{"formula": "amorphous Al₂O₃ with an amorphous HfO₂ overlayer", "case": "O atom (bonded to 4 Hf at 2.06 to 2.50 Å; 2.6 Å from the defect's centre; 4.3 Å into the amorphous HfO2 from the interface) at an O vacancy (charge 0; 5.1 Å into the amorphous HfO2 from the interface) in a stack", "xc": "HSE06 hybrid DFT", "remark": "one small model of the interface", "IAO atomic charge of oxygen in the electronic ground state [e]": -0.79}
{"formula": "single B atom adsorbed on bare Ge(100) in the p(2×2) asymmetric-dimer reconstruction", "xc": "HSE06+D3(BJ)//r2SCAN+rVV10", "remark": "not checked against measurements; the adatom is metastable, as it's lower once it enters or rearranges the surface", "adatom adsorption energy E_ads (gas-phase atom as zero, negative if bound) [eV]": -3.641}
{"formula": "H-passivated Si(110) with a single H on every outermost Si atom", "case": "reaction Si-H* + InMe3 → Si-InMe2* + CH4 (ligand exchange on a hydrogen-ended surface), in-plane supercell area of 1.25 nm²", "xc": "HSE06-D3(BJ)//r2SCAN+rVV10 with a CCSD(T) cluster correction", "remark": "not checked against measurements", "ΔE_ads of the pre-reaction complex (negative when bound) [eV]": -0.53, "E(separated products) − E(separated reactants) [eV]": -1.24, "energy of the adsorbed products relative to the separated reactants, prior to desorption [eV]": -1.36, "energy required to desorb the gaseous product [eV]": 0.12}
{"formula": "amorphous In₂O₃", "case": "O atom (neighbours In at 2.10 Å (which has 6 O), In at 2.18 Å (5 O), In at 2.21 Å (5 O), In at 2.24 Å (6 O)), no defects, quench #7, broadening = 1 eV, energy calibrated to expt. ZnO peak", "xc": "LAK with a full core hole on r2SCAN geometries", "remark": "such values missed their lab check; a learned potential made the glass", "oxygen K-edge XAS onset (0.25 Mb cross-section threshold) [eV]": 531.52, "E_centroid (O K-edge XAS, 528–548 eV) [eV]": 538.26, "O K-edge XANES peak energy (peak 1 of 3) [eV]": 534.0, "E_peak (O K-edge XAS, 2nd of 3 peaks) [eV]": 536.4, "energy of the 3rd of 3 peaks in the O K-edge XAS spectrum [eV]": 543.3}
{"formula": "gaseous Ge(SMe)4", "case": "name: tetrakis(methanethiolato)germane", "xc": "binary-encounter-Bethe (BEB) theory on G0W0 levels//ωB97X-D3(BJ)", "remark": "not checked against measurements", "position of the maximum in the electron ionisation cross-section [eV]": 63}
{"formula": "Ru", "sg": "P6₃/mmc", "case": "defect pair of silicon and off-center fluorine, each replacing one ruthenium atom,, 2.38 Å pair in a 96-site cell, parent sites 2.65 Å apart, no host atom common to both first shells, F–Ru coordination number 2", "xc": "RPBE on rescaled r2SCAN geometries", "remark": "the same calculation in r2SCAN missed its lab check on indium's pairs in Cu and Ag; may include binding to the vacancy beside F; the interaction reaches far, so further shells and periodic images may matter", "binding energy (positive for attraction) [eV]": 0.445}
{"formula": "hydroxylated monoclinic ZrO2(001), with 7.5 bridging OH per nm²", "case": "C atom (in C4H10Al; bonded to 2 H, C and Al; one of 2 alike) of the adsorbed product of the step O-H* + AlEt3 → O-AlEt2* + C2H6, coverage 0.93 per nm²", "xc": "PBEsol ΔSCF on r2SCAN+rVV10 geometries", "remark": "its lab check passed, but had no case like this; the product may have lower forms", "C 1s binding energy (referenced to the vacuum level of the adsorbate-free surface, calibrated to one measured line) [eV]": 288.10}
{"formula": "amorphous In-Ga-Zn oxide (In:Ga:Zn = 1:4:1)", "case": "In atom (bonded to 5 O; 3.35 Å from the defect) at an O vacancy (charge 0; the missing O was bonded to 2 Ga and 1 Zn; nearest metals Ga at 1.6 Å, Zn at 1.7 Å, Ga at 2.2 Å, Ga at 2.6 Å and In at 3.3 Å)", "xc": "LAK on r2SCAN geometries", "remark": "such values missed their lab check, which had only other elements; a learned potential made the glass; the sign means little, as η is near 1", "quadrupole coupling constant C_Q of ¹¹⁵In [MHz]": 176}
{"formula": "gas-phase dissociation TeMe(OtBu) → Te(OtBu) + CH3", "xc": "CCSD(T)//ωB97X-D3(BJ)", "remark": "not checked against measurements", "bond dissociation energy at 0 K [eV]": 2.23}
{"formula": "bare TiN(111), ending in Ti", "case": "surface Ti atom (bonded to 3 N, and to 3 O of the adsorbate; 0.1 Å above the adsorbate-free surface's top heavy atom) beside reacted RuO4 (split into Ru (on Ti) and 4 × O (on Ti)), areal coverage of 1.08 per square nanometer", "xc": "r2SCAN ΔSCF on r2SCAN+rVV10 geometries", "remark": "its lab check passed, but had no case like this; other products may be lower", "Ti 2p3/2 relative binding energy (substrate line set to zero) [eV]": 0.62, "Ti 2p3/2 core-level shift excluding final-state screening, relative to the same line of the substrate [eV]": 0.82, "final-state relaxation term in BE(Ti 2p3/2) − BE(substrate Ti 2p3/2) [eV]": -0.20}
{"formula": "Al₃Zr", "sg": "I4/mmm", "case": "free-standing (110) nanofilm (thickness 1.27 nm), D0₂₃ structure, 9 atomic layers, Al-terminated on both faces, 300 K, current along [1-10]", "xc": "RPBE on rescaled r2SCAN geometries", "remark": "not checked against measurements", "width-normalized ballistic conductance [G₀/nm]": 4.12, "area-normalized ballistic conductance [×10¹⁵ S/m²]": 0.248, "per-area ballistic conductance ratio (G/A)/(G/A)_bulk": 0.588, "electrical conductivity normalized to the bulk value for the same constant relaxation time": 0.334}
{"formula": "a-In–Ga–Zn–O with cation ratio In:Ga:Zn = 2:3:1", "case": "O atom (bonded to 3 In and 1 Zn; to 3 In without the defect; 3.33 Å from the defect) at interstitial H (charge -1; as H on metal; nearest metals Zn at 1.6 Å, Ga at 1.7 Å, Ga at 3.2 Å, Ga at 3.5 Å and Zn at 3.6 Å)", "xc": "HSE06 on r2SCAN geometries", "remark": "such values missed their lab check; a learned potential made the glass; usually not the lowest form at this charge", "NQCC C_Q for ¹⁷O [MHz]": 1.61}
{"formula": "ordered Ga₀.₅Al₀.₅Sb", "sg": "P-4m2", "case": "Pd_Al defect, ordered compound, μi set to the pure elements", "xc": "HSE06 hybrid DFT", "remark": "a hybrid suits this metal reservoir poorly; not checked against measurements", "formation energy for EF in the middle of the band gap [eV]": 1.32, "thermodynamically stable charge state at EF = E_VBM + Eg/2 [e]": -1, "formation energy at the VBM for charge state 0 [eV]": 1.37, "formation energy at the VBM for charge state -1 [eV]": 1.87, "formation energy at the VBM for charge state -2 [eV]": 2.70}
{"formula": "Zn/Mo co-substituted Pca2₁ ZrO₂ (Zn on 6.25% of cation sites, Mo on 6.25% of cation sites)", "case": "zero stress, single Zr₂₈Zn₂Mo₂O₆₄ SQS, lowest-energy unconstrained switching path found, 32 f.u. reversed", "xc": "r2SCAN+rVV10", "remark": "the saddle is unconfirmed", "average volume per cation in the transition-state structure [Å³]": 34.17, "theoretical VBM–CBM gap (at the transition state) [eV]": 2.52}
{"formula": "β-Ga₂O₃", "case": "Si_Ga–Oᵢ complex, charge -1, at a 4-fold site of Ga, C1 symmetry, local vibrational mode: the highest of 3", "xc": "r2SCAN meta-GGA", "remark": "its lab check passed, but had no case like this; the structure may be metastable in r2SCAN", "Δω_harm (²⁸Si→³⁰Si at defect Si) [1/cm]": -1.9, "harmonic ¹⁶O → ¹⁸O isotope shift for the defect O atom [1/cm]": -12.4, "Δω_harm (¹⁶O → ¹⁸O at an O site 1.71 Å from the defect Si) [1/cm]": -24.9}
{"formula": "elementary step Ta(NH₂)I₅* → Ta(NH)I₅* + H* on the N-terminated (10-11) surface of ε-phase TaN", "xc": "harmonic transition-state theory on optB88-vdW//rev-vdW-DF2", "remark": "the same calculation in rev-vdW-DF2 missed its lab check on barriers; only an estimate, as no saddle converged", "log10 of the forward rate constant in s⁻¹ at 200 °C": 9.9, "log10 of the forward rate constant in s⁻¹ at 300 °C": 10.3, "log10 of the forward rate constant in s⁻¹ at 400 °C": 10.6}
{"formula": "Rh(CH₂CHCHCH)/Rh(100)", "xc": "rev-vdW-DF2", "remark": "this method missed its lab check", "formation energy relative to Rh(s), CH₄(g) and H₂(g) [eV]": 3.48}
{"formula": "Al₃Sc", "sg": "Pm-3m", "case": "L1₂, equal biaxial tensile strain within (110), zero stress normal to the plane", "xc": "DFT (PBEsol)", "remark": "past the first instability in r2SCAN", "mean in-plane Cauchy stress at a biaxial strain of 26% [GPa]": 15.3}
{"formula": "indium zinc oxide (amorphous, 2 In per 1 Zn)", "case": "Zn atom (bonded to 4 O; 3.57 Å from the defect) at interstitial H (charge -1; as a hydroxyl; nearest metals Zn at 2.4 Å, Zn at 2.5 Å, Zn at 2.5 Å, Zn at 2.6 Å and In at 3.0 Å)", "xc": "r2SCAN meta-GGA", "remark": "such values missed their lab check; a learned potential made the glass; it may ionize in a larger cell; metals trap two of the electrons, and in HSE06 such forms are almost never as stable as charge +1", "⁶⁷Zn NQCC (C_Q) [MHz]": 22.4, "asymmetry parameter η of the electric field gradient tensor": 0.56}
{"formula": "zinc-blende SiGe", "sg": "F-43m", "case": "Pt on Si's site, an ordered alloy, charge +1, spin 1/2, about C3v symmetry, nucleus: Ge with 4 Si at 2.40 Å, 6.01 Å from the atom with the most spin, mean of 3 alike", "xc": "PBEsol on HSE06 geometries", "remark": "sensitive to the k-mesh; the isotropic part lacks core polarization", "a_iso(⁷³Ge) [MHz]": -7.25, "⁷³Ge anisotropic hf coupling A_aniso (A∥ = A_iso + 2A_aniso) [MHz]": -1.64}
{"formula": "the reactant complex of the gas-phase protolysis ZrCl4 + CH3C(O)OH → Zr(CH3C(O)O)Cl3 + HCl", "case": "singlet", "xc": "ωB97X-D3(BJ)", "distance between the Zr and Cl atoms whose bond is broken in the reaction [Å]": 2.41, "Mayer bond order of the Zr–Cl bond broken in the reaction": 0.86, "distance between the H and O atoms whose bond is broken in the reaction [Å]": 0.99, "Mayer bond order of the H–O bond broken in the reaction": 0.88, "distance between the Zr and O atoms that become bonded in the reaction [Å]": 2.25, "Zr-O Mayer bond order (bond formed by the reaction)": 0.32}
{"formula": "the aqueous cleavage of the Si-H bond of SiH(SiH3)F-H (a cluster model of silicon) by water", "case": "3 further explicit waters, in pure water, associative path", "xc": "DLPNO-CCSD(T)/CBS//B3LYP-D4 plus ωB97M-V/SMD solvation", "remark": "this method missed its lab check; in ωB97M-V/SMD it lies below a neighboring minimum, so is no barrier from that side", "free energy of activation from the separated reactants to the first transition state at 25 °C (Si–O bond formation with 2 hydrogen transfers) [kJ/mol]": 81.4}
{"formula": "β-Si₃N₄(0001) surface terminated with 6.0 NH₂ and 6.0 NH per nm²", "case": "band of the skeletal bend at Si bonded to C, N and two O (mixed with the skeletal bend at C bonded to two C and Si; skeletal bend at CH bonded to two C; the 2nd highest in wavenumber of 3 such; one mode per cell) at the reacting site after the step N-H* + SiPh(OMe)3 → N-SiPh(OMe)2* + MeOH, in-plane cell area of 1.5 nm²", "xc": "rev-vdW-DF2", "remark": "not checked against measurements; the product may have lower forms; less sure, as it couples to atoms that were held", "out-of-plane IR intensity per cell [km/mol]": 17}
{"formula": "monoclinic HfO₂", "sg": "P2₁/c", "case": "Ca_Hf–N_O complex, charge +2, spin 1/2, on the O site with 3 Hf at a mean 2.08 Å, about C1 symmetry, nucleus: Hf with 7 O at 2.05 to 2.22 Å and 1 N at 2.60 Å, 2.6 Å from the atom with the most spin", "xc": "HSE06 hybrid DFT", "local spin population from Voronoi analysis [electrons]": 0.012, "Nd↑ − Nd↓ in the atom's PAW sphere [electrons]": 0.009}
{"formula": "gas-phase ion-pair channel Nb(tert-butyl)Cl₄ + e⁻ → NbCl₄⁻ + tert-butyl cation + e⁻", "xc": "r2SCAN-D4//ωB97X-D3(BJ)", "remark": "not checked against measurements", "0 K thermochemical threshold energy [eV]": 5.47}
{"formula": "dehydrated a-SiO₂ surface carrying free OH groups (1.4 per nm²) alongside strained, exposed Si atoms", "case": "C atom (bonded to 2 C and Si) of intact adsorbed SiPh(OMe)3, areal coverage of 0.69 per square nanometer", "xc": "HSE06 ΔSCF on r2SCAN+rVV10 geometries", "remark": "its lab check passed, but had no case like this; one small patch, and a learned potential made the glass; the surface is metastable, as it has a lower form; at best metastable, as a reacted form is lower", "C 1s binding energy (referenced to the vacuum level of the adsorbate-free surface, calibrated to one measured line) [eV]": 290.57}
{"formula": "Si(OH)₃-GeH₃ + HF₂⁻ + NH₄⁺ reaction (aqueous, Si-Ge cleavage, SiGe cluster model)", "case": "3 additional explicit water molecules, 1 M preassociated etchant, associative pathway", "xc": "ωB97M-V/SMD//B3LYP-D4", "remark": "this method missed its lab check", "Gibbs free energy change from the separated reactants to the product complex at 25 °C [kJ/mol]": -90.4}
{"formula": "polar o-phase (Pca21) Hf₀.₇₅Zr₀.₂₅O₂ containing uncompensated O vacancies at a site concentration of 6.25%", "case": "mechanically free, single SQS configuration Hf₂₄Zr₈O₆₀, uniform polarization flip, spacer layers turn polar and polar layers turn into spacers", "xc": "DFT (PBEsol)", "remark": "not checked against measurements; an electronic state is unsure", "relative energy of the reversed state (initial state = 0, dopants not redistributed) [meV per formula unit]": 19.8}
{"formula": "reaction Cu(CH3CH(CH2)CH3)* → Cu(CH3C(CH2)CH3)* + H* on Al/Cu-terminated θ-CuAl2(101)", "xc": "r2SCAN+rVV10//rev-vdW-DF2", "remark": "the same calculation in rev-vdW-DF2 missed its lab check; a bond is so stretched that an adsorbate may be little more than its pieces", "reaction barrier measured from the adsorbed reactant [eV]": 0.89}
{"formula": "the aqueous cleavage of the Si-C bond of SiH-CH2 at a corner of the cage Si4(CH2)6, whose other corners bear H (a cluster model of SiC) by water", "case": "3 further explicit waters, in pure water, associative path", "xc": "LC-ωPBE-D3(BJ)/SMD//B3LYP-D4", "remark": "this method missed its lab check; in ωB97M-V/SMD it lies below a neighboring minimum, so is no barrier from that side", "free energy of activation from the separated reactants to the first transition state at 25 °C (Si–O bond formation with 2 hydrogen transfers) [kJ/mol]": 189.3}
{"formula": "Ru2Al3", "sg": "I4/mmm", "case": "Mo on Al's site, the lowest of the inequivalent sites", "xc": "PBEsol on r2SCAN geometries", "remark": "not checked against measurements", "defect formation energy of dissolved Mo, chemical potentials fixed by bulk Mo and bulk Al [eV]": 1.17}
{"formula": "GaN", "case": "Cd_Ga–V_N complex, charge +1, spin 1/2, about Cs symmetry, nucleus: Ga with 4 N at 1.89 to 1.96 Å, 3.18 Å from the atom with the most spin", "xc": "r2SCAN on HSE06 geometries", "remark": "this charge is never the stable one; rough, as it's sensitive to the k-mesh; the isotropic part lacks core polarization; in a test radical the isotropic part was over 25% off the all-electron value", "isotropic hyperfine parameter a(⁶⁹Ga) [MHz]": 19.2, "anisotropic part (A∥ − a_iso)/2 of the ⁶⁹Ga hyperfine interaction [MHz]": 0.83}